{"formula": "amorphous indium zinc oxide with an atomic In:Zn ratio of 2:1", "case": "In atom (bonded to 5 O; to 6 O without the defect; 3.43 Å from the defect) at an O vacancy (charge 0; the missing O was bonded to 3 In; nearest metals In at 1.9 Å, In at 2.0 Å, In at 2.5 Å, Zn at 3.0 Å and Zn at 3.1 Å)", "xc": "r2SCAN", "remark": "such values missed their lab check, which had only other elements; a learned potential made the glass", "quadrupole coupling constant C_Q of ¹¹⁵In [MHz]": 234, "electric field gradient asymmetry parameter": 0.69}
{"formula": "non-crystalline In–Ga–Zn oxide with [In]:[Ga]:[Zn] = 3:1:2", "case": "In atom (bonded to 5 O; 2.78 Å from the defect) at interstitial H (charge +1; as a hydroxyl; nearest metals Zn at 2.5 Å, In at 2.5 Å, In at 2.8 Å, In at 2.9 Å and Ga at 2.9 Å)", "xc": "LAK on r2SCAN geometries", "remark": "such values missed their lab check, which had only other elements; a learned potential made the glass", "quadrupole coupling constant C_Q of ¹¹⁵In [MHz]": 106}
{"formula": "amorphous indium gallium oxide with an atomic In:Ga ratio of 1:1", "case": "In atom (bonded to 6 O; 2.67 Å from the defect) at an O vacancy holding one H (charge +1; as H on metal; the missing O was bonded to 3 In and 1 Ga; nearest metals In at 2.5 Å, In at 2.5 Å, In at 2.7 Å, Ga at 2.7 Å and In at 3.0 Å)", "xc": "HSE06 on r2SCAN geometries", "remark": "such values missed their lab check, which had only other elements; a learned potential made the glass; includes a lasting rearrangement of the glass", "quadrupole coupling constant C_Q of ¹¹⁵In [MHz]": -215}
{"formula": "amorphous indium zinc oxide with an atomic In:Zn ratio of 5:1", "case": "In atom (neighbours O at 2.10, 2.16, 2.16, 2.21, 2.22 and 2.35 Å; nearest metal In at 2.95 Å; 2.31 Å from the defect) at an O vacancy (charge +2; the missing O was bonded to 4 In; nearest metals In at 2.3 Å, In at 2.7 Å, In at 2.7 Å, In at 2.9 Å and In at 3.5 Å)", "xc": "HSE06 on r2SCAN geometries", "remark": "such values missed their lab check, which had only other elements; a learned potential made the glass; includes a lasting rearrangement of the glass", "quadrupole coupling constant C_Q of ¹¹⁵In [MHz]": 223, "electric field gradient asymmetry parameter": 0.69}
{"formula": "amorphous In-Ga oxide (In:Ga = 2:1)", "case": "In atom (bonded to 6 O at 2.10 to 2.27 Å), defect-free, quenched sample 5", "xc": "r2SCAN with semicore states", "remark": "such values missed their lab check, which had only other elements; a learned potential made the glass", "quadrupole coupling constant C_Q of ¹¹⁵In [MHz]": 252}
{"formula": "non-crystalline In–Ga–Zn oxide with [In]:[Ga]:[Zn] = 10:1:1", "case": "In atom (bonded to 5 O at 2.03 to 2.27 Å), undefected host, quenched structure no. 7", "xc": "LAK on r2SCAN geometries", "remark": "such values missed their lab check, which had only other elements; a learned potential made the glass", "quadrupole coupling constant C_Q of ¹¹⁵In [MHz]": 121}
{"formula": "non-crystalline In–Ga–Zn oxide with [In]:[Ga]:[Zn] = 3:2:1", "case": "In atom (bonded to 6 O; 3.52 Å from the defect) at interstitial H (charge +1; as a hydroxyl; nearest metals Zn at 2.4 Å, In at 2.6 Å, Zn at 2.8 Å, Ga at 3.2 Å and Ga at 3.4 Å)", "xc": "LAK on r2SCAN geometries", "remark": "such values missed their lab check, which had only other elements; a learned potential made the glass", "quadrupole coupling constant C_Q of ¹¹⁵In [MHz]": 176}
{"formula": "non-crystalline In–Ga–Zn oxide with [In]:[Ga]:[Zn] = 2:1:1", "case": "In atom (with a share of the trapped electrons; neighbours O at 2.10, 2.13, 2.25 and 2.35 Å; nearest metal Ga at 2.65 Å; 1.73 Å from the defect) at an O vacancy with one H 2.6 Å away (charge -1; as H on metal; the missing O was bonded to 1 In, 1 Ga and 2 Zn; the metals nearest to the vacant site are Ga at 1.6 Å, In at 1.7 Å, Zn at 2.2 Å, Zn at 2.3 Å and Zn at 3.6 Å)", "xc": "r2SCAN", "remark": "such values missed their lab check, which had only other elements; a learned potential made the glass; metals trap two of the electrons, and in HSE06 such forms are almost never as stable as charge +1; the sign means little, as η is near 1", "quadrupole coupling constant C_Q of ¹¹⁵In [MHz]": -244, "electric field gradient asymmetry parameter": 0.96}
{"formula": "non-crystalline In–Ga–Zn oxide with [In]:[Ga]:[Zn] = 3:1:1", "case": "In atom (bonded to 6 O; 3.57 Å from the defect) at an O vacancy (charge +2; the missing O was bonded to 1 In and 2 Ga; nearest metals Ga at 2.1 Å, Ga at 2.2 Å, In at 2.8 Å, In at 3.4 Å and In at 3.5 Å)", "xc": "r2SCAN", "remark": "such values missed their lab check, which had only other elements; a learned potential made the glass; the sign means little, as η is near 1", "quadrupole coupling constant C_Q of ¹¹⁵In [MHz]": 171, "electric field gradient asymmetry parameter": 0.91}
{"formula": "non-crystalline In–Ga–Zn oxide with [In]:[Ga]:[Zn] = 2:1:2", "case": "In atom (bonded to 6 O at 2.05 to 2.43 Å), undefected host, quenched structure no. 6", "xc": "LAK on r2SCAN geometries", "remark": "such values missed their lab check, which had only other elements; a learned potential made the glass", "quadrupole coupling constant C_Q of ¹¹⁵In [MHz]": -309}
{"formula": "amorphous In-Zn oxide (In:Zn = 1:2)", "case": "In atom (bonded to 6 O at 2.00 to 2.48 Å), defect-free, quenched sample 6", "xc": "LAK on r2SCAN geometries", "remark": "such values missed their lab check, which had only other elements; a learned potential made the glass", "quadrupole coupling constant C_Q of ¹¹⁵In [MHz]": -338}
{"formula": "non-crystalline In–Ga–Zn oxide with [In]:[Ga]:[Zn] = 1:2:1", "case": "In atom (bonded to 6 O; to 5 O without the defect; 2.51 Å from the defect) at interstitial H (charge -1; as a hydroxyl; nearest metals Ga at 2.3 Å, Ga at 2.4 Å, In at 2.5 Å, Ga at 2.6 Å and In at 2.9 Å)", "xc": "r2SCAN", "remark": "such values missed their lab check, which had only other elements; a learned potential made the glass; metals trap two of the electrons, and in HSE06 such forms are almost never as stable as charge +1; includes a lasting rearrangement of the glass", "quadrupole coupling constant C_Q of ¹¹⁵In [MHz]": 231, "electric field gradient asymmetry parameter": 0.46}
{"formula": "non-crystalline In–Ga–Zn oxide with [In]:[Ga]:[Zn] = 4:1:1", "case": "In atom (bonded to 5 O; to 6 O without the defect; 2.49 Å from the defect) at an O vacancy (charge +2; the missing O was bonded to 4 In; nearest metals In at 2.2 Å, In at 2.5 Å, In at 2.5 Å, In at 2.6 Å and In at 3.1 Å)", "xc": "r2SCAN", "remark": "such values missed their lab check, which had only other elements; a learned potential made the glass", "quadrupole coupling constant C_Q of ¹¹⁵In [MHz]": -263, "electric field gradient asymmetry parameter": 0.37}
{"formula": "amorphous InGaZnO4 cooled from the melt at 3 K/ps", "case": "In atom (bonded to 7 O at 2.17 to 2.52 Å), undefected host, quenched structure no. 6", "xc": "r2SCAN with semicore states", "remark": "such values missed their lab check, which had only other elements; a learned potential made the glass", "quadrupole coupling constant C_Q of ¹¹⁵In [MHz]": -210}
{"formula": "non-crystalline In–Ga–Zn oxide with [In]:[Ga]:[Zn] = 1:3:2", "case": "In atom (bonded to 6 O; 3.89 Å from the defect) at an O vacancy holding one H (charge -1; as H on metal; the missing O was bonded to 2 Ga and 2 Zn; nearest metals Ga at 1.8 Å, Zn at 2.2 Å, Ga at 2.4 Å, Zn at 3.3 Å and Ga at 3.6 Å)", "xc": "r2SCAN", "remark": "such values missed their lab check, which had only other elements; a learned potential made the glass; metals trap two of the electrons, and in HSE06 such forms are almost never as stable as charge +1", "quadrupole coupling constant C_Q of ¹¹⁵In [MHz]": 223, "electric field gradient asymmetry parameter": 0.33}
{"formula": "amorphous In-Ga-Zn oxide (In:Ga:Zn = 2:1:3)", "case": "In atom (bonded to 5 O; 3.66 Å from the defect) at interstitial H (charge +1; as a hydroxyl; nearest metals Zn at 2.4 Å, In at 2.7 Å, In at 2.7 Å, Zn at 2.9 Å and Zn at 3.0 Å)", "xc": "HSE06 on r2SCAN geometries", "remark": "such values missed their lab check, which had only other elements; a learned potential made the glass; the sign means little, as η is near 1", "quadrupole coupling constant C_Q of ¹¹⁵In [MHz]": 126}
{"formula": "glassy In2O3", "case": "In atom (bonded to 4 O; 3.65 Å from the defect) at an O vacancy with one H 2.6 Å away (charge -1; as H on metal; the missing O was bonded to 4 In; the metals nearest to the vacant site are In at 1.8 Å, In at 2.1 Å, In at 2.3 Å, In at 3.0 Å and In at 3.9 Å)", "xc": "r2SCAN", "remark": "such values missed their lab check, which had only other elements; a learned potential made the glass; it may ionize in a larger cell; metals trap two of the electrons, and in HSE06 such forms are almost never as stable as charge +1", "quadrupole coupling constant C_Q of ¹¹⁵In [MHz]": 388, "electric field gradient asymmetry parameter": 0.31}
{"formula": "amorphous In-Zn oxide (In:Zn = 1:1)", "case": "In atom (bonded to 6 O; 2.87 Å from the defect) at interstitial H (charge -1; as a hydroxyl; nearest metals In at 2.6 Å, Zn at 2.6 Å, In at 2.6 Å, In at 2.9 Å and Zn at 2.9 Å)", "xc": "LAK on r2SCAN geometries", "remark": "such values missed their lab check, which had only other elements; a learned potential made the glass; metals trap two of the electrons, and in HSE06 such forms are almost never as stable as charge +1; includes a lasting rearrangement of the glass", "quadrupole coupling constant C_Q of ¹¹⁵In [MHz]": -205}
{"formula": "amorphous In-Ga-Zn oxide (In:Ga:Zn = 5:1:3)", "case": "In atom (bonded to 5 O; to 6 O without the defect; 3.15 Å from the defect) at interstitial H (charge +1; as a hydroxyl; nearest metals In at 2.5 Å, In at 2.6 Å, Zn at 2.6 Å, In at 2.7 Å and Zn at 2.7 Å)", "xc": "HSE06 on r2SCAN geometries", "remark": "such values missed their lab check, which had only other elements; a learned potential made the glass", "quadrupole coupling constant C_Q of ¹¹⁵In [MHz]": -105}
{"formula": "amorphous indium gallium oxide with an atomic In:Ga ratio of 3:1", "case": "In atom (bonded to 6 O; 3.83 Å from the defect) at an O vacancy (charge +2; the missing O was bonded to 4 In; nearest metals In at 2.1 Å, In at 2.2 Å, In at 2.4 Å, In at 2.6 Å and In at 3.5 Å)", "xc": "HSE06 on r2SCAN geometries", "remark": "such values missed their lab check, which had only other elements; a learned potential made the glass; the structure isn't a minimum in HSE06", "quadrupole coupling constant C_Q of ¹¹⁵In [MHz]": 315}
{"formula": "non-crystalline In–Ga–Zn oxide with [In]:[Ga]:[Zn] = 5:1:6", "case": "In atom (bonded to 5 O; 3.90 Å from the defect) at an O vacancy holding two H (charge 0; as one H on metal and a hydroxyl; the missing O was bonded to 2 In and 1 Ga; nearest metals Ga at 1.9 Å, In at 2.3 Å, In at 2.5 Å, Zn at 3.2 Å and Zn at 3.8 Å)", "xc": "LAK on r2SCAN geometries", "remark": "such values missed their lab check, which had only other elements; a learned potential made the glass; it may ionize in a larger cell; the sign means little, as η is near 1", "quadrupole coupling constant C_Q of ¹¹⁵In [MHz]": -398}
{"formula": "amorphous indium zinc oxide with an atomic In:Zn ratio of 1:3", "case": "In atom (bonded to 5 O; 3.48 Å from the defect) at an O vacancy holding one H (charge -1; as H on metal; the missing O was bonded to 1 In and 3 Zn; nearest metals Zn at 1.5 Å, Zn at 1.9 Å, In at 2.2 Å, Zn at 2.7 Å and Zn at 2.9 Å)", "xc": "LAK on r2SCAN geometries", "remark": "such values missed their lab check, which had only other elements; a learned potential made the glass; it may ionize in a larger cell; metals trap two of the electrons, and in HSE06 such forms are almost never as stable as charge +1", "quadrupole coupling constant C_Q of ¹¹⁵In [MHz]": 150}
{"formula": "non-crystalline In–Ga–Zn oxide with [In]:[Ga]:[Zn] = 1:4:1", "case": "In atom (with a share of the trapped electrons; neighbours O at 2.13, 2.19 and 2.21 Å; nearest metal Ga at 2.80 Å; 4.32 Å from the defect) at interstitial H (charge -1; as a hydroxyl; nearest metals Ga at 2.3 Å, Zn at 2.6 Å, Ga at 2.6 Å, In at 2.8 Å and Zn at 2.9 Å)", "xc": "r2SCAN", "remark": "such values missed their lab check, which had only other elements; a learned potential made the glass; metals trap two of the electrons, and in HSE06 such forms are almost never as stable as charge +1; includes a lasting rearrangement of the glass", "quadrupole coupling constant C_Q of ¹¹⁵In [MHz]": -338, "electric field gradient asymmetry parameter": 0.48}
{"formula": "non-crystalline In–Ga–Zn oxide with [In]:[Ga]:[Zn] = 2:3:1", "case": "In atom (bonded to 6 O; 3.50 Å from the defect) at an O vacancy with one H 2.5 Å away (charge -1; as H on metal; the missing O was bonded to 2 In, 1 Ga and 1 Zn; the metals nearest to the vacant site are In at 1.6 Å, Ga at 1.7 Å, Zn at 2.3 Å, In at 2.6 Å and In at 3.5 Å)", "xc": "r2SCAN", "remark": "such values missed their lab check, which had only other elements; a learned potential made the glass; metals trap two of the electrons, and in HSE06 such forms are almost never as stable as charge +1", "quadrupole coupling constant C_Q of ¹¹⁵In [MHz]": -86, "electric field gradient asymmetry parameter": 0.33}